compound & space group & case & method & mean outward displacement of first-shell atoms from the defect site [Å] & maximum displacement of a host atom from its unrelaxed position [Å] \\
\hline
triclinic Sn$_{3}$ZnO$_{4}$ & No. 2 & neutral point defect V$_{\mathrm{Sn}}$ (site 3 of 3), cell size N$_{atoms}$ = 32 & PBE+D3(BJ) & 0.169 & 0.637 \\
monoclinic ordered Si$_{0.5}$Ge$_{2.5}$N$_{4}$ & No. 6 & neutral point defect V$_{\mathrm{N}}$ (site 3 of 8), cell size N$_{atoms}$ = 28 & r2SCAN & -0.113 & 0.159 \\
orthorhombic HfTa$_{2}$C$_{3}$ & No. 71 & neutral point defect V$_{\mathrm{Hf}}$, cell size N$_{atoms}$ = 30 & LDA & 0.033 & 0.102 \\
beta-Si$_{3}$N$_{4}$ & - & neutral point defect V$_{\mathrm{N}}$ (site 1 of 2), cell size N$_{atoms}$ = 28 & LDA & -0.091 & 0.093 \\
trigonal ScGe$_{2}$SbTe$_{5}$ & No. 156 & neutral point defect V$_{\mathrm{Te}}$ (next to 6 Ge), cell size N$_{atoms}$ = 36 & rVV10 & -0.080 & 0.199 \\
orthorhombic Sn$_{2}$GeSiO$_{8}$ & No. 65 & neutral point defect V$_{\mathrm{O}}$ (next to 1 Ge, 1 Si and 1 Sn), cell size N$_{atoms}$ = 24 & PBEsol & -0.171 & 0.786 \\
rhombohedral ordered Hf$_{0.75}$Ti$_{0.25}$C & No. 166 & neutral point defect V$_{\mathrm{Hf}}$ (site 2 of 2), cell size N$_{atoms}$ = 32 & PBE & 0.078 & 0.078 \\
monoclinic Y$_{2}$GeSiO$_{7}$ & No. 8 & neutral point defect V$_{\mathrm{O}}$ (site 5 of 5), cell size N$_{atoms}$ = 33 & PBE & -0.179 & 0.182 \\
monoclinic ordered Sn$_{2.5}$Ge$_{0.5}$C$_{2}$ & No. 8 & neutral point defect V$_{\mathrm{C}}$ (site 4 of 4), cell size N$_{atoms}$ = 30 & r²SCAN+rVV10 & -0.145 & 0.213 \\
tetragonal LaB$_{12}$Pb & No. 123 & neutral point defect V$_{\mathrm{B}}$ (site 2 of 3), cell size N$_{atoms}$ = 28 & PBEsol & 0.007 & 0.330 \\
Ba2TiPbO6 & Fm-3m & neutral Ba vacancy, 30-atom cell & PBEsol & 0.073 & 0.111 \\
triclinic ordered Sb$_{2}$Se$_{0.5}$Te$_{2.5}$ & No. 2 & neutral point defect V$_{\mathrm{Te}}$ (site 2 of 3), cell size N$_{atoms}$ = 30 & PBE+D3(BJ) & -0.174 & 0.361 \\